{"compound": "FeScAs₂O₈", "space_group": "#119", "method": "r2SCAN+U", "effective mass of electrons in the (001) plane [m0]": 25, "electron effective mass me* along the c direction [m0]": 11}
{"compound": "C₇H₉NO₃", "space_group": "#19", "method": "r2SCAN+rVV10", "me* along a [m0]": 20, "electron effective mass me* along the c direction [m0]": 39}
{"compound": "HfHo₂Rb₂S₆", "space_group": "#12", "method": "r2SCAN+rVV10", "me* along b [m0]": 0.38, "effective mass of conduction electrons along a direction inclined 15° to the reciprocal lattice vector a* [m0]": 0.81, "electron effective mass at 15° from the c axis [m0]": 1.6}
{"compound": "MgMo₂O₁₀P₂", "space_group": "#1", "method": "r2SCAN+U", "electron effective mass me* along the c direction [m0]": 0.42}
{"compound": "ZnCs₂Br₄", "space_group": "#62", "method": "r2SCAN+rVV10", "me* along b [m0]": 0.37, "me* along a [m0]": 0.39, "electron effective mass me* along the c direction [m0]": 0.40}
{"compound": "VCe₂O₂Se₂", "space_group": "#12", "method": "r²SCAN", "me* along b [m0]": 2.3, "electron effective mass me* along the c direction [m0]": 3.5, "effective mass of electrons normal to the (100) plane [m0]": 49}
{"compound": "InMg₂AgTe₄", "space_group": "#121", "method": "r2SCAN+rVV10", "effective mass of electrons in the (001) plane [m0]": 0.17, "electron effective mass me* along the c direction [m0]": 0.20}
{"compound": "hydroxylborite (Mg₃BO₆H₃)", "method": "r²SCAN", "effective mass of electrons in the (001) plane [m0]": 0.90, "electron effective mass me* along the c direction [m0]": 0.72}